With r2SCAN meta-GGA, we obtain for LaCdGa (P6₃/mmc) a D_calc of 6.921 g/cm^3, an average distance from each atom to its closest neighbor of 2.943 angstrom, an a-axis length of 4.719 angstrom, a c-axis lattice parameter of 7.987 angstrom and an average distance from the Cd site to its 3 nearest neighbors of 2.725 angstrom.
With RPA@r2SCAN, we obtain for HfNbCSn (P3̄m1) an enthalpy of formation of -0.7 eV per atom.
Calculations on ordered Hg₀.₆Zn₀.₄S (I4̄m2) (lattice fixed to that of Cd₃Zn₂S₅) with r2SCAN meta-GGA yield a strong optical absorption onset E_onset at 10 μm⁻¹ of 2.306 eV, a reflectivity at 589 nm of 24.17 %, a n(589 nm) of 2.886, an Im(ñ) at 589 nm of 0.351, a n(193 nm) of 2.516 and an Im(ñ) at 193 nm of 1.813.
Calculations on NbS₂ (P6̄m2) with rev-vdW-DF2 yield an atomic volume of 21 Å³ per atom.
With PBEsol+DMFT, we obtain for PbFe₂Cl₆ (P3̄1m) (lattice fixed to that of PbMn₂Cl₆) a largest lasting magnetic moment of any d shell in the paramagnetic regime of 3.878 μB and a largest instantaneous d-electron local moment of 3.895 μB.
With r2SCAN meta-GGA, we obtain for a 2D sheet of ZrSiTe (uniaxial strain εxx = +3%, x ∥ shortest lattice vector) a σ2D (uniaxial, tensile positive) of 5.123 N/m.
Calculations on Hf₂TiS₄Se₂ (P3m1) with r2SCANh yield a computed Eg of 0.8 eV.
With BEEF-vdW, we obtain for EuNiSi₃ (I4mm) (lattice fixed to that of EuNiGe₃) a net magnetic moment μ of 1.3 Bohr magnetons per atom.
With DFT (PBEsol), we obtain for Mg₃Cu₂Hg₂P₄ (P3̄m1) a mean density of states in a window of roughly ±0.4 eV centred on EF of 0.177 states/eV per atom.
With DFT (PBEsol), we obtain for LiNbIrIn (F-43m) a D_calc of 10.85 g/cm^3, an average distance from each atom to its closest neighbor of 2.724 angstrom, an a-axis length of 6.291 angstrom and an average distance from the In site to its 8 nearest neighbors of 2.724 angstrom.
Calculations on Ti₂Cu₃Ag₃ (Pmm2) ((001) in-plane biaxial strain of -1.2%) with r2SCAN meta-GGA yield a distance from Ti to its farthest first-shell neighbor of 2.853 angstrom and a strain along the (001) plane normal of 1.119 %.
Calculations on MnCo₈Pt₂Pd (Amm2) with HSE06 hybrid DFT (remark: doubtful: it includes the strain energy of another functional's geometry) yield an enthalpy of formation of -0.4 eV per atom.
Calculations on NbGeO₄ (Cmmm) ((001) in-plane biaxial strain of -1%) with HSE06 hybrid DFT yield a mean density of states in a window of roughly ±0.2 eV centred on EF of 0.067 states/eV per atom.
With DFT (PBEsol), we obtain for V₂GaGe (P6₃/mmc) a GH of 41.41 GPa, a VRH-averaged elastic modulus E of 112.5 GPa, a C11 of 144.2 GPa, a C12 of 113.4 GPa, a C13 of 133.1 GPa and a C33 of 178.6 GPa.
With DFT (PBEsol), we obtain for MgMnPd₂ (R3̄m) a mean density of states in a window of roughly ±0.4 eV centred on EF of 0.485 states/eV per atom and a largest on-site spin moment of 3.961 μB.
Calculations on MgCu2SiSe4 (Pmn21) (+0.5% uniaxial strain along [010]) with HSE06 hybrid DFT yield a computed direct gap Eg,dir of 2.141 eV.